Simulation summary

PET-MAD-S 1.6 (machine-learned potential) run on TiRu6Al5 in Cmmm, (010) surface, 19.0 Å film finished: surface energy γ = 2.4 J/m2
GAM run on K2TeSe3 in P21/c, (001) surface, 12.5 Å film (remark: doubtful: it includes the strain energy of another functional's geometry) finished: surface energy γ = 0.1 J/m2
DFT (PBEsol) run on rock-salt GaP in Fm-3m, (001) surface, 7.6 Å film finished: surface energy γ = 0.6 J/m2; vs expt.: GaP (zinc-blende, F-43m): surface energy 1.9 J/m² ((110) face)
r2SCAN+SOC run on V2CuGa (001) in P21/m, t_film = 8.3 Å (remark: doubtful: it includes the strain energy of another functional's geometry) finished: surface energy γ = 1.3 J/m2